Calculated properties

Q: What does DFT-HSE06 give for LiCuPO$_3$F in #62?
A: The volume is 16.5 Å³/atom.

Q: What does r²SCAN+U give for NaMnFeO3 in P1?
A: The volume is 13.4 Å³/atom.